crystal & symmetry & case & functional & remark & result \\
\hline
pristine Re(0001) & - & ordered monolayer of the amine C18H39N (R-NH2 → RNH2*, R = octadecyl), 4.36 molecules per nm², 2 per cell & rev-vdW-DF2 & this kind of calculation missed its lab check & monolayer height, measured from the uncoated surface's highest atom to the molecules' highest atom with H omitted 19.7 Å \\
the aqueous cleavage of the Ge-Si bond of GeH3-SiH3 (a cluster model of SiGe) by F⁻ with NH4⁺ & - & 3 further explicit waters, etchant at 1 mol/L, its parts already together, direct path with no adduct & r²SCAN-D4/SMD//B3LYP-D4 & this method missed its lab check & reactant-complex free energy at 25 °C, referenced to the free reactants 30.0 kJ mol⁻¹; first-intermediate Gibbs energy relative to separated reactants, with the bond cleaved and a new group on the center at 25 °C 163.4 kJ mol⁻¹; free energy of intermediate 2, with the bond cleaved and a new group on the centre, relative to the isolated reactants at 25 °C 164.9 kJ mol⁻¹; Gibbs free energy change from the separated reactants to the product complex at 25 °C 51.4 kJ mol⁻¹ \\
pristine (10$\bar{1}$0) surface of wurtzite ZnO & - & ordered monolayer of the phosphonic acid C12H24F3O3P (R-PO(OH)2 → RPO3H* + H*, R = 12,12,12-trifluorododecyl, H* on a surface anion), 3.98 molecules per nm², 2 per cell & rev-vdW-DF2 & this kind of calculation missed its lab check; such changes were mostly too negative; protons moved, so the layer isn't quite the equation's product & work function change upon coating (vacuum level shift, no band bending) 0.72 eV \\
gas-phase ligand exchange Ir(acac)(cod) + Al(CH3)2Cl → Ir(cod)Cl + Al(acac)(CH3)2 & - & acac: acetylacetonate, cod: 1,5-cyclooctadiene & ωB97X-D3(BJ) & - & length of the newly formed Ir–Cl bond in the first product 2.29 Å; first-product Mayer bond order for the newly created Ir–Cl bond 0.84; Hirshfeld partial charge on the Ir atom of the first product 0.24 e; d(Al–O) of the new bond in the second product 1.85 Å; Mayer bond order between the newly bonded Al and O atoms in the second product 1.34; Hirshfeld partial charge q(Al) in the second product 0.50 e \\
CHF$_{3}$ on non-crystalline HfO$_{2}$ with 6.7 F per nm² & - & coverage 0.84 per nm², intact & RPBE-D3//r²SCAN+rVV10 & not checked against measurements; one small patch, and a learned potential made the glass; the surface is metastable, as it has a lower form & energy of adsorption, negative when adsorption is favorable -0.39 eV \\
clean (110) face of InAs & - & reaction PH3(g) → PH2* + H* (dissociative adsorption; PH2 goes to the In atom and H to the As atom) at two bonded surface atoms (bare In and bare As), 1.57 nm² cell & RPBE//r²SCAN+rVV10 & r2SCAN+rVV10 missed its lab check on barriers & E$_{a}$ (relative to the adsorbed state) 1.36 eV; ΔE‡ measured from the infinitely separated reactants 1.21 eV; reverse activation energy 1.16 eV \\
hydroxylated α-Al$_{2}$O$_{3}$(0001) with 15.3 bridging OH per nm² & - & reaction O-SiH3* + H2O → O-SiH2(OH)* + H2 (co-reactant's ligand exchange; following O-H* + SiH3(NiPr2) → O-SiH3* + HNiPr2; the grafted Si is bonded to one O of the surface), 1.37 nm² cell & r²SCAN+rVV10 & charges from the smooth valence density & Bader charge on the reacting Si atom in the transition state 2.89 e; Bader charge on the reacting O atom in the transition state -1.43 e \\
surface step Ru(acac)3* → Ru(CH$_{3}$C(O)CHC(CH$_{2}$)O)(acac)2* + H* on a slab of Ru(0001) carrying 13.2 preadsorbed Al atoms per nm² & - & 1.59 nm² cell, acac: acetylacetonate & harmonic transition-state theory on r²SCAN+rVV10//rev-vdW-DF2 & the same calculation in rev-vdW-DF2 missed its lab check on clean surfaces' barriers; the surface itself rearranges; the search may have missed a lower arrangement of the layer; may be too fast, as any rise to the separated fragments isn't counted & log10 k$_{fwd}$ (s⁻¹) at 200 °C 7.5; log10 k$_{fwd}$ (s⁻¹) at 300 °C 8.5; log10 k$_{fwd}$ (s⁻¹) at 400 °C 9.1; log10 of the reaction probability per incident gas molecule at 300 °C 0.0 \\
reaction Al(N(CH3)2)I* → AlI* + N(CH3)2* on Al/Cu-terminated θ-CuAl2(101) & - & - & optB88-vdW//rev-vdW-DF2 & this method puts whole depositions too far uphill & ΔE of reaction with adsorbates at infinite separation 0.24 eV \\
TaC & Fm$\bar{3}$m, cubic & self-supporting film (orientation (111), thickness 2.97 nm), 23 atomic layers, both faces Ta-terminated, 300 K, current along [10-1], by projection on atomic spheres & r2SCAN meta-GGA & - & ballistic conductance projected onto layer 1 from the top (Ta), normalised to the total 8.3 %; ballistic conductance projected onto layer 2 from the top (C), normalised to the total 0.6 %; ballistic conductance projected onto layer 3 from the top (Ta), normalised to the total 3.5 %; ballistic conductance projected onto layer 4 from the top (C), normalised to the total 1.3 %; ballistic conductance projected onto layer 5 from the top (Ta), normalised to the total 6.8 %; ballistic conductance projected onto layer 6 from the top (C), normalised to the total 1.6 % \\
the aqueous cleavage of the Si-N bond of Si(OH)3-NHSiH3 (a cluster model of silicon nitride) by acid hydrolysis with H3O⁺ & - & no further explicit waters, etchant at 1 mol/L, associative path & PBE0-D3(BJ)/SMD//B3LYP-D4 & this method missed its lab check; the change with temperature is unreliable; with so few waters the barrier may be far off; ωB97M-V's Si-N barriers are far below those from measured etch rates & common logarithm of the transition-state theory (TST) rate per bond per second in 1 molar etchant at 80 °C 3.9; common logarithm of the transition-state theory (TST) rate per bond per second in 1 molar etchant at 160 °C 5.5 \\
an O vacancy with 2 N in place of 2 O beside it near the interface of amorphous HfO2 on amorphous In2O3 & - & 0.0 Å into the amorphous HfO2 from interface 1 & TASK & one site in one model; involves a charge at which two N have bonded as N2 or its anion; the defect moves or rebonds away from this site; includes a wider rearrangement of the stack; an unsure charge correction; its depth differs with its charge; the same calculation in HSE06 missed its lab check & (+6/+5) charge transition level above the VBM of amorphous In$_{2}$O$_{3}$ 1.03 eV; (+5/+3) charge transition level above the VBM of amorphous In$_{2}$O$_{3}$ 1.25 eV \\
amorphous Ga-Zn-O with Ga:Zn = 5:1 & - & Ga atom (bonded to 4 O; 3.07 Å from the defect) at an O vacancy (charge +2; the missing O was bonded to 3 Ga; nearest metals Ga at 2.0 Å, Ga at 2.2 Å, Ga at 2.2 Å, Ga at 3.1 Å and Ga at 3.6 Å) & LAK on r²SCAN geometries & such values missed their lab check; a learned potential made the glass & ⁷¹Ga quadrupolar coupling constant C_Q -23.7 MHz \\
LiF(100) & - & ligand transfer F* + SnCl2 → Cl* + SnFCl, which hands Cl to a top Li atom (originally bonded to 5 F), 1.18 nm² cell & RPBE//r²SCAN+rVV10 & not checked against measurements & reactant adsorption energy before reaction (negative means binding) -0.20 eV; reaction energy from the separated reactants to the separated products, in the surface's lowest form found 0.68 eV \\
dissociation of adsorbed CH$_{3}$C(C)C(C)CH$_{3}$ into adsorbed CH$_{3}$C(C)C(C)CH$_{2}$ and H on the Al/Ru-terminated RuAl(110) surface & - & - & r²SCAN+rVV10//rev-vdW-DF2 & not checked against measurements; the slab's lower magnetic state isn't used & ΔE of reaction with adsorbates at infinite separation 0.01 eV \\
aqueous cleavage of the Ge-Ge bond of Ge(OH)-Ge at a corner of a ten-atom cage cut from germanium and capped with H, as on a (111) face (a cluster model of germanium) by water & - & 3 further explicit waters, in pure water, associative path & r²SCAN-D4/SMD//B3LYP-D4 & this method missed its lab check; ωB97M-V's barriers for Ge and SiGe are far above those from measured etch rates & Gibbs free energy barrier at 25 °C (largest rise from the reactants or any preceding minimum) 129.0 kJ mol⁻¹; per-bond log10 TST rate (rate in s⁻¹) in water alone at T = 25 °C -9.8 \\
gaseous IrCp(CO) & - & name: carbonyl(cyclopentadienyl)iridium & binary-encounter-Bethe (BEB) theory on G0W0 levels//ωB97X-D3(BJ) & not checked against measurements; a ground state's spin is unsure & k$_{ion}$ (Maxwellian electrons, k$_{BT}$ = 2 eV) 1.4e-15 m³/s; k$_{ion}$ (Maxwellian electrons, k$_{BT}$ = 3 eV) 8e-15 m³/s; k$_{ion}$ (Maxwellian electrons, k$_{BT}$ = 5 eV) 4e-14 m³/s; k$_{ion}$ (Maxwellian electrons, k$_{BT}$ = 10 eV) 1.7e-13 m³/s \\
O adatom on Si-terminated tetragonal WSi$_{2}$(112) at an O precoverage of 9.6 nm⁻² & - & 1.24 nm² cell & RPBE//rev-vdW-DF2 & the same calculation in rev-vdW-DF2 missed its lab check on clean surfaces; the surface itself rearranges; the layer rearranges into a lower form than its reference; the layer has a lower arrangement that the search missed; the search may have missed a lower arrangement of the layer; may include a further rebuilding of the surface & formation energy relative to H$_{2}$O(g) and H$_{2}$(g) -1.01 eV \\
amorphous In-Ga oxide (In:Ga = 1:2) & - & O atom (bonded to 3 Ga; to 1 In and 2 Ga without the defect; 3.00 Å from the defect) at an O vacancy (charge 0; the missing O was bonded to 3 Ga; nearest metals Ga at 1.5 Å, Ga at 1.5 Å, Ga at 2.4 Å, Ga at 3.0 Å and Ga at 3.0 Å) & r2SCAN meta-GGA & not checked against measurements; a learned potential made the glass; with the core hole its sign may differ & O 1s binding energy shift in the initial-state approximation, relative to the O mean in the pristine film -0.66 eV; initial-state O 1s core-level binding energy shift relative to the same atom in the defect-free structure 0.17 eV \\
cubic diamond (C) & - & $\mathrm{Ir_{C}}$, net spin 1 μB at charge 0 and 0 μB at charge -1 & HSE06 hybrid DFT & - & mass-weighted atomic displacement between the relaxed 0 and -1 charge states 1.75 amu^½ Å; largest atom displacement on changing charge state, 0/-1 0.12 Å \\
ZrB$_{2}$ & P6/mmm, hexagonal & additional atom of iridium, having taken the site of one B, which it pushed off & r2SCAN meta-GGA & - & Ir site moment, m(Ir) 0 Bohr magnetons; V$_{rel}$ 29.6 Å3; d$_{min}$(Ir-B) 2.05 Å; d$_{min}$(Ir-Zr) 2.65 Å \\
SiO$_{2}$(101) surface (α-cristobalite) bearing 4.9 OH/nm² as single silanols & - & reaction O-Si(nPr)(OMe)2* + H2O → O-Si(nPr)(OH)(OMe)* + MeOH (co-reactant's ligand exchange; following O-H* + Si(nPr)(OMe)3 → O-Si(nPr)(OMe)2* + MeOH; the grafted Si is bonded to one O of the surface), 1.63 nm² cell & rev-vdW-DF2//r²SCAN+rVV10 & r2SCAN+rVV10 missed its lab check on barriers; a higher saddle may lie on the way & forward barrier, highest climb from a minimum to a saddle point 1.32 eV; E$_{rev}$‡, largest minimum-to-saddle rise 1.02 eV \\
m-ZrO$_{2}$(010) with TiN(001) top and bottom electrodes and 5.5 additional O atoms per nm² & - & Zr atom (bonded to 6 O at 2.04 to 2.21 Å; bonded to the added O; 3.1 Å into the monoclinic ZrO2(010) from the electrode's outer plane) at interstitial O (4.3 Å into the monoclinic ZrO2(010) from the electrode's outer plane) in a stack & PBEsol ΔSCF on r²SCAN geometries & atoms' shifts narrowly missed their lab check; one small model of the interface; includes a wider rearrangement of the stack; a final state screened by an electron from the metal, up to 1 eV under the poorly screened one; the shift's zero is unsure by a few tenths of an eV & BE(Zr 3d) − mean BE(Zr 3d in defect-free monoclinic ZrO$_{2}$(010), 3–5.5 Å from the metal) -0.17 eV; initial-state binding-energy shift ΔE$_{init}$ of Zr 3d w.r.t. the site average in pristine m-ZrO$_{2}$(010) at a distance of 3 to 5.5 Å from the metal 0.05 eV; final-state contribution to the Zr 3d core-level shift relative to the average line 3 to 5.5 Å from the metal in defect-free monoclinic ZrO$_{2}$(010) -0.22 eV \\
gaseous SiMe2(NCO) & - & name: (isocyanato)dimethylsilicon & binary-encounter-Bethe (BEB) theory on G0W0 levels//ωB97X-D3(BJ) & not checked against measurements & k$_{ion}$ (Maxwellian electrons, k$_{BT}$ = 2 eV) 4.1e-16 m³/s; k$_{ion}$ (Maxwellian electrons, k$_{BT}$ = 3 eV) 2.9e-15 m³/s; k$_{ion}$ (Maxwellian electrons, k$_{BT}$ = 5 eV) 1.8e-14 m³/s; k$_{ion}$ (Maxwellian electrons, k$_{BT}$ = 10 eV) 9.6e-14 m³/s \\
Ge(100)-(2×1), OH + H on every dimer, non-alternating (all OH on the same side of the dimer row) & - & reaction O-H* + InMe3 → O-InMe2* + CH4 (first ligand exchange), 1.28 nm² cell & r²SCAN+rVV10 & - & difference in zero-point energy between the transition state and the adsorbed state -0.12 eV; zero-point correction to E$_{TS}$, with the separated reactants as the zero of energy -0.05 eV; ZPE(adsorbed state before reaction) − ZPE(separated reactants) 0.06 eV; zero-point vibrational energy (ZPVE) correction to the reaction energy between separated reactants and separated products 0.03 eV \\
fluorinated m-HfO$_{2}$($\bar{1}$11) with 18.3 F/nm² & - & reaction Hf* + 4 F* + 2 H2(g) → Hf vacancy + HfH2F2(g) + 2 HF(g) at a top Hf atom (originally bonded to 6 F; already out on the surface, 6.3 Å from its lattice site), in a rebuilt form of the surface, 1.31 nm² cell & ωB97M-V//r²SCAN+rVV10 & r2SCAN+rVV10 missed its lab check on which materials etch; the surface has many rebuilt forms, and lower ones may exist; the surface is metastable, as it has a lower form & overall energy of reaction per atom etched 6.78 eV \\
gas-phase protolysis Sc(Me-amd)3 + N2H4 → Sc(Me-amd)2(NH2NH) + HMe-amd & - & HMe-amd: N,N'-dimethylacetamidine, Me-amd: N,N'-dimethylacetamidinate & r²SCAN-D4//ωB97X-D3(BJ) & the same calculation in ωB97M-V missed its lab check on transition metals' reaction enthalpies & reaction enthalpy ΔH$_{r}$ (298 K) 50.7 kJ mol⁻¹ \\
bare Au(111) & - & ordered monolayer of the alkyne C12H5F17 (R-C≡CH → RCC* + ½ H2, R = 1H,1H,2H,2H-perfluorodecyl), 3.43 molecules per nm², 1 per cell & optB88-vdW on rev-vdW-DF2 geometries & this kind of calculation missed its lab check; such changes were mostly too negative; noisy by about 0.05 eV; without the herringbone reconstruction & ΔWF upon coating -0.35 eV \\
pristine hexagonal La$_{2}$O$_{3}$(0001) & - & surface O atom (bonded to 2 La, and to C of the adsorbate; 0.9 Å above the adsorbate-free surface's top heavy atom) beside intact adsorbed HCOOH, coverage 0.83 per nm² & r²SCAN ΔSCF on r²SCAN+rVV10 geometries & its lab check passed, but had no case like this; the substrate's O line converged slowly; at best metastable, as a reacted form is lower; a bond of the surface opens; a little less sure, as it converged slowly & O 1s BE shift from the substrate signal 2.03 eV; relaxation contribution to the O 1s chemical shift with respect to the substrate peak 1.23 eV \\
isolated Al adatom at an Mg-alloyed B-type step edge on Al(111) (Mg in alternate edge sites) & - & - & RPBE & the added element's arrangement is assumed & E(step foot) − E(terrace) -0.498 eV \\
amorphous In-Ga-Zn oxide (In:Ga:Zn = 1:4:1) & - & O atom (bonded to 3 Ga; 3.77 Å from the defect) at interstitial H (charge +1; as a hydroxyl; nearest metals Ga at 2.4 Å, In at 2.8 Å, Ga at 2.8 Å, Ga at 3.0 Å and In at 3.1 Å) & r2SCAN meta-GGA & not checked against measurements; a learned potential made the glass; without the cell's charged background, about 0.2 eV higher per unit of positive charge; with the core hole its sign may differ & O 1s binding energy shift in the initial-state approximation, relative to the O mean in the pristine film -0.50 eV; initial-state O 1s core-level binding energy shift relative to the same atom in the defect-free structure 0.15 eV \\
SiO$_{2}$/4H-SiC stack with (0001) and (000-1) interfaces & - & C atom (bonded to 3 Si at 1.77 to 1.78 Å; 2.1 Å from the defect's centre; 5.7 Å into the 4H-SiC from the interface at the C face (000-1) of 4H-SiC) (the higher in binding energy of 2 such) at a Si vacancy (charge -3; spin moment 1 μB; 6.4 Å into the 4H-SiC from the interface at the C face (000-1) of 4H-SiC) in a stack & r²SCAN ΔSCF on HSE06 geometries & atoms' shifts narrowly missed their lab check; one small model of the interface; the mean of any spin-split line & C 1s CLS vs. the same atom with the defect absent -3.04 eV \\